Calculated properties

ordered W$_{0.5}$Mo$_{0.5}$Rh$_3$ (P$\bar{6}$m2, no. 187) was studied in PBEsol, where its volume equals 14 Å^3/atom. ordered Sn$_{0.5}$Ge$_{0.25}$Si$_{0.25}$ (Pmm2, no. 25) (-0.75% uniaxial strain along [100]) was studied in PBE, where its strain energy per atom equals 0.438 meV atom⁻¹ and its tension-positive uniaxial stress equals -0.585 GPa. Within PW91, Cu$_6$GaPb (Pmm2, no. 25) is found to have a calculated band gap of 0.0 eV. Within r2SCAN, Mg$_2$PbSi (P6$_3$/mmc, no. 194) is found to have a volume of 25 Å^3/atom.